According to r2SCAN, NbO8Ti2V (P2/m, No. 10) has a distance from vanadium to the closest atom in its first coordination shell of 1.993 Å and a d_max from V to its first coordination shell of 2.005 Å.
At the r2SCAN level, V8CrMo3 (C2/m) shows a distance from vanadium to the closest atom in its first coordination shell of 2.516 Å and a d_max from V to its first coordination shell of 3.066 Å.
At the r2SCAN level, BaO8V3 (C2/m, No. 12) shows a distance from vanadium to the closest atom in its first coordination shell of 1.664 Å and a d_max from V to its first coordination shell of 1.910 Å.
According to r2SCAN, Nb3V (Cmcm, No. 63) (under uniaxial strain of -3% in the [001] direction) (remark: doubtful) has a distance from vanadium to the closest atom in its first coordination shell of 2.707 Å.
At the PBEsol level, AgAu3Pd4V4 (C2, No. 5) (remark: doubtful) shows a distance from vanadium to the closest atom in its first coordination shell of 2.694 Å and a d_max from V to its first coordination shell of 2.809 Å.
At the r2SCAN level, alpha-zinc pyrovanadate shows a distance from vanadium to the closest atom in its first coordination shell of 1.666 Å and a d_max from V to its first coordination shell of 1.774 Å.
At the r2SCAN level, RuV10 (C2/m, No. 12) shows a distance from vanadium to the closest atom in its first coordination shell of 2.491 Å and a d_max from V to its first coordination shell of 2.616 Å.